Computed values

At the r2SCAN meta-GGA level, La$_{2}$Ag$_{5}$Ga$_{3}$ [Ibam, no. 72] shows a mean Bader charge (La) of 1.59 e, a mean Bader charge (Ag) of -0.56 e and a mean Bader charge (Ga) of -0.12 e.